RuAl (ruthenium monoaluminide) (Pm-3m), unsupported (110) film with a thickness of 0.63 nm, made, 3 atomic layers, with 7.9 N atoms/nm² adsorbed in an ordered layer on the top face, 300 K, current along [001] by DFT (r2SCAN) (remark: not checked against measurements) => ballistic conductance normalised to width 6.01 G₀/nm, G_ballistic/A 0.736 ×10¹⁵ S/m², ballistic conductance per area normalized to the bulk value 0.581, bulk-normalized conductivity (CRTA, same τ as bulk) 0.379, ballistic conductance relative to the clean film along the same crystal direction 0.718
NiSi (Pnma), free-standing 0.84 nm thick (001) film, 12 atomic layers, both faces Si-terminated and cut 0.59 Å above the next Ni layer, with 5.9 Cl atoms/nm² adsorbed in an ordered layer on the top face, 300 K, current along [100] by DFT (r2SCAN) (remark: not checked against measurements) => ballistic conductance normalised to width 4.40 G₀/nm, G_ballistic/A 0.408 ×10¹⁵ S/m², ballistic conductance per area normalized to the bulk value 0.630, bulk-normalized conductivity (CRTA, same τ as bulk) 0.323
Ag (metallic silver) (Fm-3m), unsupported (100) film with a thickness of 0.41 nm, made, 2 atomic layers, 300 K, current along [001] by PBEsol + non-self-consistent spin-orbit coupling on rescaled r2SCAN geometries (remark: not checked against measurements) => ballistic conductance per unit width at E − E_F = -0.2 eV 5.18 G₀/nm, ballistic conductance per unit width at E − E_F = -0.1 eV 5.30 G₀/nm, ballistic conductance per unit width at E − E_F = +0.1 eV 5.50 G₀/nm, ballistic conductance per unit width at E − E_F = +0.2 eV 5.60 G₀/nm
TaP (tantalum monophosphide) (I4_1md), unsupported (001) film with a thickness of 1.71 nm, made, 12 atomic layers, unlike faces with the top one Ta-terminated, 300 K, current along the less conductive in-plane <100> axis by PBEsol on rescaled r2SCAN geometries (remark: not checked against measurements; functionals differ widely on its moments) => ballistic conductance normalised to width 8.72 G₀/nm, G_ballistic/A 0.398 ×10¹⁵ S/m², ballistic conductance per area normalized to the bulk value 7.80, bulk-normalized conductivity (CRTA, same τ as bulk) 4.74